First-principles data

compound	system	theory	remark	result
hydrolysis of the Ge-H bond of GeH<sub>2</sub>(GeH<sub>3</sub>)-H (a cluster model of germanium) by water assisted by NH<sub>3</sub> in aqueous solution	3 further explicit waters, etchant at 1 mol/L, direct path with no adduct	LC-ωPBE-D3(BJ)/SMD//B3LYP-D4	this method missed its lab check; ωB97M-V's barriers for Ge and SiGe are far above those from measured etch rates	Gibbs free energy barrier at 25 °C (largest rise from the reactants or any preceding minimum) 147.4 kJ/mol; log10 of the pseudo-first-order Eyring rate constant per bond in s⁻¹ at 25 °C and 1 mol/L etchant -13.0
acid hydrolysis of the Zr–O bond in the ZrO<sub>2</sub> cluster model Zr(OH)<sub>3</sub>-OZr(OH)<sub>3</sub> by aqueous H<sub>3</sub>O⁺	1 further explicit water, etchant at 1 mol/L, hydrolysis	r2SCAN-D4/SMD//B3LYP-D4	this method missed its lab check; a structure keeps a stray imaginary mode; the metal has fewer neighbors than in many solids, so may react far more easily than its film; the metal may hold too few waters; with so few waters the barrier may be far off; ωB97M-V's barriers on metals are below measured ones; forms with a further bridge, which can be much lower, were left out	Gibbs free energy barrier at 25 °C (largest rise from the reactants or any preceding minimum) 51.1 kJ/mol; log10 of the pseudo-first-order Eyring rate constant per bond in s⁻¹ at 25 °C and 1 mol/L etchant 3.8
the aqueous cleavage of the Si-N bond of Si(NH2)3-N(SiH3)2 (a cluster model of silicon nitride) by water (helped by acetic acid)	3 further explicit waters, etchant at 1 mol/L, an alternative to the lowest path found, associative path	ωB97M-V/SMD//B3LYP-D4	this method missed its lab check; ωB97M-V's Si-N barriers are far below those from measured etch rates	Gibbs free energy barrier at 25 °C (largest rise from the reactants or any preceding minimum) 60.6 kJ/mol
aqueous SiH<sub>2</sub>(GeH<sub>3</sub>)-GeH<sub>3</sub> + HF<sub>2</sub>⁻ reaction (Si–Ge cleavage, SiGe cluster model)	no further explicit waters, etchant at 1 mol/L, associative path	ωB97M-V/C-PCM//B3LYP-D4	this method missed its lab check; with so few waters the barrier may be far off; ωB97M-V's barriers for Ge and SiGe are far above those from measured etch rates	Gibbs free energy barrier at 25 °C (largest rise from the reactants or any preceding minimum) 60.5 kJ/mol; log10 of the pseudo-first-order Eyring rate constant per bond in s⁻¹ at 25 °C and 1 mol/L etchant 2.2
aqueous-phase F⁻-induced B–O cleavage of the borosilicate glass model B(OH)<sub>2</sub>–OSi(OH)<sub>3</sub>	1 further explicit water, etchant at 1 mol/L, an alternative to the lowest path found, associative path	ωB97M-V/C-PCM//B3LYP-D4	this method missed its lab check; with so few waters the barrier may be far off	Gibbs free energy barrier at 25 °C (largest rise from the reactants or any preceding minimum) 98.9 kJ/mol
aqueous scission of the silicon–germanium bond in SiH<sub>2</sub>(GeH<sub>3</sub>)-GeH<sub>3</sub> (a molecular model for SiGe) by HF in the presence of H<sub>3</sub>O⁺	3 further explicit waters, etchant at 1 mol/L, its parts already together, associative path	ωB97M-V/SMD//B3LYP-D4	this method missed its lab check; ωB97M-V's barriers for Ge and SiGe are far above those from measured etch rates	Gibbs free energy barrier at 25 °C (largest rise from the reactants or any preceding minimum) 128.7 kJ/mol; log₁₀(k<sub>TST</sub>/s⁻¹) per bond (25 °C, [preassociated etchant] = 1 M) -9.8
reaction of HF with Zr(OH)<sub>3</sub>–OZr(OH)<sub>3</sub> (model compound for ZrO<sub>2</sub>) that cleaves the Zr–O linkage in aqueous solution	6 further explicit waters, etchant at 1 mol/L, an alternative to the lowest path found, a path on which the metal first binds the new group	PBE0-D3(BJ)/SMD//B3LYP-D4	this method missed its lab check; the vibrations don't confirm a saddle; the metal has fewer neighbors than in many solids, so may react far more easily than its film; the metal may hold too few waters; ωB97M-V's barriers on metals are below measured ones; forms with a further bridge, which can be much lower, were left out	Gibbs free energy barrier at 25 °C (largest rise from the reactants or any preceding minimum) 38.5 kJ/mol
neutral Si–N hydrolysis of SiF<sub>3</sub>-N(SiH<sub>3</sub>)<sub>2</sub> (Si3N4 cluster model) in water	no further explicit waters, etchant at 1 mol/L, associative path	ωB97M-V/C-PCM//B3LYP-D4	this method missed its lab check; ωB97M-V's Si-N barriers are far below those from measured etch rates	Gibbs free energy barrier at 25 °C (largest rise from the reactants or any preceding minimum) 115.1 kJ/mol; common logarithm of the transition-state theory (TST) rate per bond per second in pure water at 25 °C -7.4
the aqueous oxidation of the Ge-Ge bond of Ge(GeH3)(OH)F-GeH3 (a cluster model of germanium) by HO2⁻	3 further explicit waters, etchant at 1 mol/L, multistep oxidation	r2SCAN-D4/SMD//B3LYP-D4	this method missed its lab check; ωB97M-V's barriers for Ge and SiGe are far above those from measured etch rates	Gibbs free energy barrier at 25 °C (largest rise from the reactants or any preceding minimum) 27.7 kJ/mol; log10 of the pseudo-first-order Eyring rate constant per bond in s⁻¹ at 25 °C and 1 mol/L etchant 7.9
wet HF<sub>2</sub>⁻ etch of the Si-B bond of SiF<sub>3</sub>-BH<sub>3</sub>⁻ (boron-doped Si cluster)	3 further explicit waters, etchant at 1 mol/L, associative path	PBE0-D3(BJ)/SMD//B3LYP-D4	this method missed its lab check; continuum solvation is poor at so high a charge	Gibbs free energy barrier at 25 °C (largest rise from the reactants or any preceding minimum) 108.9 kJ/mol; log10 of the pseudo-first-order Eyring rate constant per bond in s⁻¹ at 25 °C and 1 mol/L etchant -6.3
acid hydrolysis of the W–O bond in the WO<sub>3</sub> cluster model WO<sub>2</sub>(OH)-OWO<sub>2</sub>OH by aqueous H<sub>3</sub>O⁺	1 further explicit water, etchant at 1 mol/L, hydrolysis	ωB97M-V/C-PCM//B3LYP-D4	this method missed its lab check; rough, as its top isn't a saddle; the metal has fewer neighbors than in many solids, so may react far more easily than its film; the metal may hold too few waters; with so few waters the barrier may be far off; ωB97M-V's barriers on metals are below measured ones; forms with a further bridge, which can be much lower, were left out	Gibbs free energy barrier at 25 °C (largest rise from the reactants or any preceding minimum) 70.9 kJ/mol; log10 of the pseudo-first-order Eyring rate constant per bond in s⁻¹ at 25 °C and 1 mol/L etchant 0.4
acid hydrolysis of the Sc–O bond in the Sc<sub>2</sub>O<sub>3</sub> cluster model Sc(OH)<sub>2</sub>(H<sub>2</sub>O)-OSc(OH)<sub>2</sub>(H<sub>2</sub>O) by aqueous H<sub>3</sub>O⁺	3 further explicit waters, etchant at 1 mol/L, hydrolysis	ωB97M-V/SMD//B3LYP-D4	this method missed its lab check; the metal has fewer neighbors than in many solids, so may react far more easily than its film; the metal may hold too few waters; ωB97M-V's barriers on metals are below measured ones; forms with a further bridge, which can be much lower, were left out	Gibbs free energy barrier at 25 °C (largest rise from the reactants or any preceding minimum) 49.9 kJ/mol; log10 of the pseudo-first-order Eyring rate constant per bond in s⁻¹ at 25 °C and 1 mol/L etchant 4.1